DFT results

| Crystal | System | Functional | Remark | C 1s XPS chemical shift vs. gas-phase Ga(CH3)3 (C bonded to 3 H and Ga) [eV] |
|---|---|---|---|---|
| SiO2 (amorphous, dried, strained and exposed Si, free OH: 1.4/nm²) | C atom (in C2H6Ga; bonded to 3 H and Ga; one of 2 alike) of reacted GaMe3 (split into C2H6Ga (on O) and CH3 (on Si)), coverage 0.69 × 10¹⁴ cm⁻² | PBEsol ΔSCF on r²SCAN+rVV10 geometries | not checked against measurements; one small patch, and a learned potential made the glass; the surface is metastable, as it has a lower form; other products may be lower | 0.12 |